HSE06 run on RbSbTe2 (space group R-3m) finished: theoretical largest eigenvalue gap in the neighborhood of the Fermi level = 1.141 eV, theoretical gap between the highest occupied and lowest unoccupied levels = 1.141 eV
PBEsol run on ordered Cd0.75Zn0.25S0.75Te0.25 (space group Cm) (remark: without LO-TO splitting) finished: highest phonon wavenumber at q = 0 (without LO–TO splitting) = 289 cm-1
N12 run on Fe5Si (space group Cmmm) finished: net spin moment = 1.45 μB per atom
r²SCAN+D3(BJ) run on Ca3In3Sn2 (space group Cmcm), (110) surface, 8.7 Å film finished: theoretical bandgap = 0.00 eV
r2SCAN run on Ti4O5 (space group I4/m), Ag substituting for Ti, 1 in 16 finished: ΔE_sub = 4.54 eV
PBEsol run on Pt2RhCo5V4 (space group Cm) (remark: doubtful: it relaxed to a cell whose proportions differ from the given one's by over 8%) finished: cell volume per atom = 12.0 A^3/atom
HISS run on Mo6SrSe8 (space group R-3), chromium substitutional on molybdenum, 1 out of 12 (remark: doubtful: the cells may differ in a second way, such as a distortion that only some of them made, so their differences needn't come from the stated change) finished: DOS within ~0.4 eV of EF = 0.230 states/eV per atom
HISS run on SnCaBa, (001) surface slab, ~10 Å thick finished: theoretical minimum direct band gap = 0.684 eV